DFT results

CTe2 in Pbcn, external pressure of 1.5 GPa
functional: HSE06+D3
theoretical min. direct gap: 1.035 eV

Y3O4At in P4/mmm, on the lattice of La3O4At
functional: LC-ωPBE
theoretical min. direct gap: 7.822 eV
median energy of optical excitations: 12.93 eV

NaMg2AlSeS3 in Cm, +2% (010) biaxial strain, out-of-plane dimension fixed
functional: CAM-B3LYP
theoretical min. direct gap: 6.811 eV

C13H10N4O5 in C2, -3% biaxial strain in the (010) plane
functional: HISS
theoretical min. direct gap: 3.371 eV